Computed values

Within GGA-PBE, a neutral C interstitial in FeB-type TiSi [Pnma] (32-atom cell) is found to have a D(E) averaged from about 0.4 eV below to about 0.4 eV above E_F of 0.448 states/eV per atom.